Calculated properties

With AMSET without the carriers' screening of phonons (r2SCAN's bands fitted to HSE06's, with spin-orbit coupling), we obtain for Al2S3 in R-3c, no. 167 a Fröhlich scattering fraction for holes in the impurity-free crystal at 600 K of 97 %, a ratio of the maximum p-type power factor along the best axis to the worst-axis power factor at the same carrier concentration (AMSET, 600 K) of 1.6, a p-type PF_max (AMSET, best axis, 600 K) of 15.5 μW/(cm K²), a p-type conductivity at p = 10¹⁹ cm⁻³ and 600 K (AMSET) of 11 S/cm and an AMSET-calculated mobility at 600 K for a hole concentration of 10¹⁹ cm⁻³ of 7 cm²/(V s).
Calculations on AlCdSbTe in R3m, no. 160 with AMSET without the carriers' screening of phonons (r2SCAN's bands fitted to HSE06's, with spin-orbit coupling) yield a Fröhlich scattering fraction for holes in the impurity-free crystal at 600 K of 92 %, a ratio of the maximum p-type power factor along the best axis to the worst-axis power factor at the same carrier concentration (AMSET, 600 K) of 1.2, a p-type PF_max (AMSET, best axis, 600 K) of 17.3 μW/(cm K²), a p-type conductivity at p = 10¹⁹ cm⁻³ and 600 K (AMSET) of 69 S/cm and an AMSET-calculated mobility at 600 K for a hole concentration of 10¹⁹ cm⁻³ of 43 cm²/(V s).
Calculations on Sc2GeTe4 in C2/m, no. 12 with AMSET without the carriers' screening of phonons (r2SCAN's bands fitted to HSE06's, with spin-orbit coupling) yield a Fröhlich scattering fraction for holes in the impurity-free crystal at 600 K of 97 %, a ratio of the maximum p-type power factor along the best axis to the worst-axis power factor at the same carrier concentration (AMSET, 600 K) of 5.9, a p-type PF_max (AMSET, best axis, 600 K) of 23.4 μW/(cm K²), a p-type conductivity at p = 10¹⁹ cm⁻³ and 600 K (AMSET) of 27 S/cm and an AMSET-calculated mobility at 600 K for a hole concentration of 10¹⁹ cm⁻³ of 17 cm²/(V s).
Calculations on SnIn2ZnP4 in I-42m, no. 121 with AMSET without the carriers' screening of phonons (r2SCAN's bands fitted to HSE06's, with spin-orbit coupling) yield a Fröhlich scattering fraction for holes in the impurity-free crystal at 600 K of 88 %, a ratio of the maximum p-type power factor along the best axis to the worst-axis power factor at the same carrier concentration (AMSET, 600 K) of 1.0, a p-type PF_max (AMSET, best axis, 600 K) of 44.3 μW/(cm K²), a p-type conductivity at p = 10¹⁹ cm⁻³ and 600 K (AMSET) of 72 S/cm and an AMSET-calculated mobility at 600 K for a hole concentration of 10¹⁹ cm⁻³ of 45 cm²/(V s).
With AMSET without the carriers' screening of phonons (r2SCAN's bands fitted to HSE06's, with spin-orbit coupling), we obtain for ScNbNi2Sn2 in R3m a Fröhlich scattering fraction for holes in the impurity-free crystal at 600 K of 86 %, a ratio of the maximum p-type power factor along the best axis to the worst-axis power factor at the same carrier concentration (AMSET, 600 K) of 3.2, a p-type PF_max (AMSET, best axis, 600 K) of 73.3 μW/(cm K²), a p-type conductivity at p = 10¹⁹ cm⁻³ and 600 K (AMSET) of 37 S/cm and an AMSET-calculated mobility at 600 K for a hole concentration of 10¹⁹ cm⁻³ of 23 cm²/(V s).
Calculations on Ga4SnSb2Te in I-42m with AMSET without the carriers' screening of phonons (r2SCAN's bands fitted to HSE06's, with spin-orbit coupling) yield a Fröhlich scattering fraction for holes in the impurity-free crystal at 600 K of 80 %, a ratio of the maximum p-type power factor along the best axis to the worst-axis power factor at the same carrier concentration (AMSET, 600 K) of 1.1, a p-type PF_max (AMSET, best axis, 600 K) of 46.1 μW/(cm K²), a p-type conductivity at p = 10¹⁹ cm⁻³ and 600 K (AMSET) of 267 S/cm and an AMSET-calculated mobility at 600 K for a hole concentration of 10¹⁹ cm⁻³ of 167 cm²/(V s).
Calculations on As2Se2S in C2/m, no. 12 with AMSET without the carriers' screening of phonons (r2SCAN's bands fitted to HSE06's, with spin-orbit coupling) yield a Fröhlich scattering fraction for holes in the impurity-free crystal at 600 K of 92 %, a ratio of the maximum p-type power factor along the best axis to the worst-axis power factor at the same carrier concentration (AMSET, 600 K) of 4.1, a p-type PF_max (AMSET, best axis, 600 K) of 16.3 μW/(cm K²), a p-type conductivity at p = 10¹⁹ cm⁻³ and 600 K (AMSET) of 15 S/cm and an AMSET-calculated mobility at 600 K for a hole concentration of 10¹⁹ cm⁻³ of 9 cm²/(V s).
Calculations on InTe in P63/mmc (temperature: 600, bands: hse06, carriers: holes, doping: 19) with AMSET without the carriers' screening of phonons (r2SCAN's bands fitted to HSE06's, without spin-orbit coupling) yield a Fröhlich scattering fraction for holes in the impurity-free crystal at 600 K of 87 %, a Fröhlich scattering rate for holes in the pristine material at 600 K of 73.7 per ps and a S (AMSET, p = 10¹⁹ cm⁻³, T = 600 K) of 289 μV K⁻¹.
Calculations on chalcopyrite MgGeP2 with AMSET without the carriers' screening of phonons (r2SCAN's bands fitted to HSE06's, with spin-orbit coupling) yield a Fröhlich scattering fraction for holes in the impurity-free crystal at 600 K of 91 %, a ratio of the maximum p-type power factor along the best axis to the worst-axis power factor at the same carrier concentration (AMSET, 600 K) of 1.1, a p-type PF_max (AMSET, best axis, 600 K) of 22.0 μW/(cm K²), a p-type conductivity at p = 10¹⁹ cm⁻³ and 600 K (AMSET) of 51 S/cm and an AMSET-calculated mobility at 600 K for a hole concentration of 10¹⁹ cm⁻³ of 32 cm²/(V s).
With AMSET without the carriers' screening of phonons (r2SCAN's bands fitted to HSE06's, with spin-orbit coupling), we obtain for TiKPSe5 in C2/m, no. 12 a Fröhlich scattering fraction for holes in the impurity-free crystal at 600 K of 96 %, a ratio of the maximum p-type power factor along the best axis to the worst-axis power factor at the same carrier concentration (AMSET, 600 K) of 2.8, a p-type PF_max (AMSET, best axis, 600 K) of 4.6 μW/(cm K²), a p-type conductivity at p = 10¹⁹ cm⁻³ and 600 K (AMSET) of 2 S/cm and an AMSET-calculated mobility at 600 K for a hole concentration of 10¹⁹ cm⁻³ of 1 cm²/(V s).
With AMSET without the carriers' screening of phonons (r2SCAN's bands fitted to HSE06's, with spin-orbit coupling), we obtain for Cu4GeO4 in P4_2/n, no. 86 a Fröhlich scattering fraction for holes in the impurity-free crystal at 600 K of 95 %, a ratio of the maximum p-type power factor along the best axis to the worst-axis power factor at the same carrier concentration (AMSET, 600 K) of 1.1, a p-type PF_max (AMSET, best axis, 600 K) of 6.5 μW/(cm K²), a p-type conductivity at p = 10¹⁹ cm⁻³ and 600 K (AMSET) of 4 S/cm and an AMSET-calculated mobility at 600 K for a hole concentration of 10¹⁹ cm⁻³ of 2 cm²/(V s).
Calculations on Na2AuP in Cmcm with AMSET without the carriers' screening of phonons (r2SCAN's bands fitted to HSE06's, with spin-orbit coupling) yield a Fröhlich scattering fraction for holes in the impurity-free crystal at 600 K of 92 %, a ratio of the maximum p-type power factor along the best axis to the worst-axis power factor at the same carrier concentration (AMSET, 600 K) of 15.5, a p-type PF_max (AMSET, best axis, 600 K) of 34.4 μW/(cm K²), a p-type conductivity at p = 10¹⁹ cm⁻³ and 600 K (AMSET) of 17 S/cm and an AMSET-calculated mobility at 600 K for a hole concentration of 10¹⁹ cm⁻³ of 10 cm²/(V s).
Calculations on BiInSe3 in R3m with AMSET without the carriers' screening of phonons (r2SCAN's bands fitted to HSE06's, with spin-orbit coupling) yield a Fröhlich scattering fraction for holes in the impurity-free crystal at 600 K of 88 %, a ratio of the maximum p-type power factor along the best axis to the worst-axis power factor at the same carrier concentration (AMSET, 600 K) of 2.6, a p-type PF_max (AMSET, best axis, 600 K) of 8.5 μW/(cm K²), a p-type conductivity at p = 10¹⁹ cm⁻³ and 600 K (AMSET) of 30 S/cm and an AMSET-calculated mobility at 600 K for a hole concentration of 10¹⁹ cm⁻³ of 18 cm²/(V s).
With AMSET without the carriers' screening of phonons (r2SCAN's bands fitted to HSE06's, with spin-orbit coupling), we obtain for Bi2OF4 in C2/c a Fröhlich scattering fraction for holes in the impurity-free crystal at 600 K of 92 %, a ratio of the maximum p-type power factor along the best axis to the worst-axis power factor at the same carrier concentration (AMSET, 600 K) of 5.1, a p-type PF_max (AMSET, best axis, 600 K) of 1.5 μW/(cm K²), a p-type conductivity at p = 10¹⁹ cm⁻³ and 600 K (AMSET) of 0.00 S/cm and an AMSET-calculated mobility at 600 K for a hole concentration of 10¹⁹ cm⁻³ of 0.0 cm²/(V s).
With AMSET without the carriers' screening of phonons (r2SCAN's bands fitted to HSE06's, with spin-orbit coupling), we obtain for wurtzite LiCl a Fröhlich scattering fraction for holes in the impurity-free crystal at 600 K of 84 %, a ratio of the maximum p-type power factor along the best axis to the worst-axis power factor at the same carrier concentration (AMSET, 600 K) of 1.2, a p-type PF_max (AMSET, best axis, 600 K) of 2.7 μW/(cm K²), a p-type conductivity at p = 10¹⁹ cm⁻³ and 600 K (AMSET) of 1 S/cm and an AMSET-calculated mobility at 600 K for a hole concentration of 10¹⁹ cm⁻³ of 1 cm²/(V s).
With AMSET without the carriers' screening of phonons (r2SCAN's bands fitted to HSE06's, with spin-orbit coupling), we obtain for MgBi2Te4 in R-3m, no. 166 a Fröhlich scattering fraction for holes in the impurity-free crystal at 600 K of 92 %, a ratio of the maximum p-type power factor along the best axis to the worst-axis power factor at the same carrier concentration (AMSET, 600 K) of 3.9, a p-type PF_max (AMSET, best axis, 600 K) of 14.2 μW/(cm K²), a p-type conductivity at p = 10¹⁹ cm⁻³ and 600 K (AMSET) of 40 S/cm and an AMSET-calculated mobility at 600 K for a hole concentration of 10¹⁹ cm⁻³ of 21 cm²/(V s).
Calculations on anti-Ruddlesden–Popper Bi2Ca4O with AMSET without the carriers' screening of phonons (r2SCAN's bands fitted to HSE06's, with spin-orbit coupling) yield a Fröhlich scattering fraction for holes in the impurity-free crystal at 600 K of 99 %, a ratio of the maximum p-type power factor along the best axis to the worst-axis power factor at the same carrier concentration (AMSET, 600 K) of 1.4, a p-type PF_max (AMSET, best axis, 600 K) of 6.7 μW/(cm K²), a p-type conductivity at p = 10¹⁹ cm⁻³ and 600 K (AMSET) of 47 S/cm and an AMSET-calculated mobility at 600 K for a hole concentration of 10¹⁹ cm⁻³ of 29 cm²/(V s).
With AMSET without the carriers' screening of phonons (r2SCAN's bands fitted to HSE06's, with spin-orbit coupling), we obtain for Ga2Mg2Te2S3 in P-3m1, no. 164 a Fröhlich scattering fraction for holes in the impurity-free crystal at 600 K of 98 %, a ratio of the maximum p-type power factor along the best axis to the worst-axis power factor at the same carrier concentration (AMSET, 600 K) of 715.5, a p-type PF_max (AMSET, best axis, 600 K) of 8.0 μW/(cm K²), a p-type conductivity at p = 10¹⁹ cm⁻³ and 600 K (AMSET) of 40 S/cm and an AMSET-calculated mobility at 600 K for a hole concentration of 10¹⁹ cm⁻³ of 25 cm²/(V s).
With AMSET without the carriers' screening of phonons (r2SCAN's bands fitted to HSE06's, with spin-orbit coupling), we obtain for sulvanite-type Cu3TaS4 in P-43m a Fröhlich scattering fraction for holes in the impurity-free crystal at 600 K of 91 %, a ratio of the maximum p-type power factor along the best axis to the worst-axis power factor at the same carrier concentration (AMSET, 600 K) of 1.0, a p-type PF_max (AMSET, best axis, 600 K) of 31.3 μW/(cm K²), a p-type conductivity at p = 10¹⁹ cm⁻³ and 600 K (AMSET) of 39 S/cm and an AMSET-calculated mobility at 600 K for a hole concentration of 10¹⁹ cm⁻³ of 24 cm²/(V s).
Calculations on BaSiP2 in C2/c, no. 15 with AMSET without the carriers' screening of phonons (r2SCAN's bands fitted to HSE06's, with spin-orbit coupling) yield a Fröhlich scattering fraction for holes in the impurity-free crystal at 600 K of 96 %, a ratio of the maximum p-type power factor along the best axis to the worst-axis power factor at the same carrier concentration (AMSET, 600 K) of 3.1, a p-type PF_max (AMSET, best axis, 600 K) of 5.3 μW/(cm K²), a p-type conductivity at p = 10¹⁹ cm⁻³ and 600 K (AMSET) of 2 S/cm and an AMSET-calculated mobility at 600 K for a hole concentration of 10¹⁹ cm⁻³ of 1 cm²/(V s).
Calculations on ThOTe in P4/nmm, no. 129 with AMSET without the carriers' screening of phonons (r2SCAN's bands fitted to HSE06's, with spin-orbit coupling) yield a Fröhlich scattering fraction for holes in the impurity-free crystal at 600 K of 99 %, a ratio of the maximum p-type power factor along the best axis to the worst-axis power factor at the same carrier concentration (AMSET, 600 K) of 4.0, a p-type PF_max (AMSET, best axis, 600 K) of 6.9 μW/(cm K²), a p-type conductivity at p = 10¹⁹ cm⁻³ and 600 K (AMSET) of 89 S/cm and an AMSET-calculated mobility at 600 K for a hole concentration of 10¹⁹ cm⁻³ of 48 cm²/(V s).
With AMSET without the carriers' screening of phonons (r2SCAN's bands fitted to HSE06's, with spin-orbit coupling), we obtain for Sn2MgO3 in Pnma, no. 62 a Fröhlich scattering fraction for holes in the impurity-free crystal at 600 K of 98 %, a ratio of the maximum p-type power factor along the best axis to the worst-axis power factor at the same carrier concentration (AMSET, 600 K) of 3.1, a p-type PF_max (AMSET, best axis, 600 K) of 6.3 μW/(cm K²), a p-type conductivity at p = 10¹⁹ cm⁻³ and 600 K (AMSET) of 16 S/cm and an AMSET-calculated mobility at 600 K for a hole concentration of 10¹⁹ cm⁻³ of 10 cm²/(V s).
With AMSET without the carriers' screening of phonons (r2SCAN's bands fitted to HSE06's, with spin-orbit coupling), we obtain for Sr3Ir(CN)3 in P63/m a Fröhlich scattering fraction for holes in the impurity-free crystal at 600 K of 91 %, a ratio of the maximum p-type power factor along the best axis to the worst-axis power factor at the same carrier concentration (AMSET, 600 K) of 2.1, a p-type PF_max (AMSET, best axis, 600 K) of 2.3 μW/(cm K²), a p-type conductivity at p = 10¹⁹ cm⁻³ and 600 K (AMSET) of 0.00 S/cm and an AMSET-calculated mobility at 600 K for a hole concentration of 10¹⁹ cm⁻³ of 0.0 cm²/(V s).
With AMSET without the carriers' screening of phonons (r2SCAN's bands fitted to HSE06's, with spin-orbit coupling), we obtain for Ag3Rb3P2 in R-3m, no. 166 a Fröhlich scattering fraction for holes in the impurity-free crystal at 600 K of 95 %, a ratio of the maximum p-type power factor along the best axis to the worst-axis power factor at the same carrier concentration (AMSET, 600 K) of 1.7, a p-type PF_max (AMSET, best axis, 600 K) of 9.5 μW/(cm K²), a p-type conductivity at p = 10¹⁹ cm⁻³ and 600 K (AMSET) of 3 S/cm and an AMSET-calculated mobility at 600 K for a hole concentration of 10¹⁹ cm⁻³ of 2 cm²/(V s).
With AMSET without the carriers' screening of phonons (r2SCAN's bands fitted to HSE06's, with spin-orbit coupling), we obtain for CdHgMg2S4 in I-42m, no. 121 a Fröhlich scattering fraction for holes in the impurity-free crystal at 600 K of 95 %, a ratio of the maximum p-type power factor along the best axis to the worst-axis power factor at the same carrier concentration (AMSET, 600 K) of 1.4, a p-type PF_max (AMSET, best axis, 600 K) of 9.1 μW/(cm K²), a p-type conductivity at p = 10¹⁹ cm⁻³ and 600 K (AMSET) of 5 S/cm and an AMSET-calculated mobility at 600 K for a hole concentration of 10¹⁹ cm⁻³ of 3 cm²/(V s).
Calculations on ZnBaO2 in P3_121, no. 152 with AMSET without the carriers' screening of phonons (r2SCAN's bands fitted to HSE06's, with spin-orbit coupling) yield a Fröhlich scattering fraction for holes in the impurity-free crystal at 600 K of 96 %, a ratio of the maximum p-type power factor along the best axis to the worst-axis power factor at the same carrier concentration (AMSET, 600 K) of 1.0, a p-type PF_max (AMSET, best axis, 600 K) of 2.3 μW/(cm K²), a p-type conductivity at p = 10¹⁹ cm⁻³ and 600 K (AMSET) of 1 S/cm and an AMSET-calculated mobility at 600 K for a hole concentration of 10¹⁹ cm⁻³ of 0.0 cm²/(V s).
Calculations on AlInSb2 in P-4m2, no. 115 with AMSET without the carriers' screening of phonons (r2SCAN's bands fitted to HSE06's, with spin-orbit coupling) yield a Fröhlich scattering fraction for holes in the impurity-free crystal at 600 K of 86 %, a ratio of the maximum p-type power factor along the best axis to the worst-axis power factor at the same carrier concentration (AMSET, 600 K) of 1.1, a p-type PF_max (AMSET, best axis, 600 K) of 32.7 μW/(cm K²), a p-type conductivity at p = 10¹⁹ cm⁻³ and 600 K (AMSET) of 153 S/cm and an AMSET-calculated mobility at 600 K for a hole concentration of 10¹⁹ cm⁻³ of 96 cm²/(V s).
Calculations on In2Te2S in Imm2 with AMSET without the carriers' screening of phonons (r2SCAN's bands fitted to HSE06's, with spin-orbit coupling) yield a Fröhlich scattering fraction for holes in the impurity-free crystal at 600 K of 93 %, a ratio of the maximum p-type power factor along the best axis to the worst-axis power factor at the same carrier concentration (AMSET, 600 K) of 1.6, a p-type PF_max (AMSET, best axis, 600 K) of 10.2 μW/(cm K²), a p-type conductivity at p = 10¹⁹ cm⁻³ and 600 K (AMSET) of 20 S/cm and an AMSET-calculated mobility at 600 K for a hole concentration of 10¹⁹ cm⁻³ of 13 cm²/(V s).
Calculations on In2Sr3P4 in Pnnm, no. 58 with AMSET without the carriers' screening of phonons (r2SCAN's bands fitted to HSE06's, with spin-orbit coupling) yield a Fröhlich scattering fraction for holes in the impurity-free crystal at 600 K of 98 %, a ratio of the maximum p-type power factor along the best axis to the worst-axis power factor at the same carrier concentration (AMSET, 600 K) of 3.9, a p-type PF_max (AMSET, best axis, 600 K) of 8.8 μW/(cm K²), a p-type conductivity at p = 10¹⁹ cm⁻³ and 600 K (AMSET) of 20 S/cm and an AMSET-calculated mobility at 600 K for a hole concentration of 10¹⁹ cm⁻³ of 12 cm²/(V s).
Calculations on chalcopyrite BeSiAs2 in I-42d, no. 122 with AMSET without the carriers' screening of phonons (r2SCAN's bands fitted to HSE06's, with spin-orbit coupling) yield a Fröhlich scattering fraction for holes in the impurity-free crystal at 600 K of 79 %, a ratio of the maximum p-type power factor along the best axis to the worst-axis power factor at the same carrier concentration (AMSET, 600 K) of 1.0, a p-type PF_max (AMSET, best axis, 600 K) of 44.8 μW/(cm K²), a p-type conductivity at p = 10¹⁹ cm⁻³ and 600 K (AMSET) of 147 S/cm and an AMSET-calculated mobility at 600 K for a hole concentration of 10¹⁹ cm⁻³ of 92 cm²/(V s).
Calculations on Cu2AlBSe4 in I-4 with AMSET without the carriers' screening of phonons (r2SCAN's bands fitted to HSE06's, with spin-orbit coupling) yield a Fröhlich scattering fraction for holes in the impurity-free crystal at 600 K of 96 %, a ratio of the maximum p-type power factor along the best axis to the worst-axis power factor at the same carrier concentration (AMSET, 600 K) of 1.2, a p-type PF_max (AMSET, best axis, 600 K) of 21.6 μW/(cm K²), a p-type conductivity at p = 10¹⁹ cm⁻³ and 600 K (AMSET) of 36 S/cm and an AMSET-calculated mobility at 600 K for a hole concentration of 10¹⁹ cm⁻³ of 23 cm²/(V s).
With AMSET without the carriers' screening of phonons (r2SCAN's bands fitted to HSE06's, with spin-orbit coupling), we obtain for NaP in P2_12_12_1, no. 19 a Fröhlich scattering fraction for holes in the impurity-free crystal at 600 K of 98 %, a ratio of the maximum p-type power factor along the best axis to the worst-axis power factor at the same carrier concentration (AMSET, 600 K) of 2.3, a p-type PF_max (AMSET, best axis, 600 K) of 4.5 μW/(cm K²), a p-type conductivity at p = 10¹⁹ cm⁻³ and 600 K (AMSET) of 7 S/cm and an AMSET-calculated mobility at 600 K for a hole concentration of 10¹⁹ cm⁻³ of 4 cm²/(V s).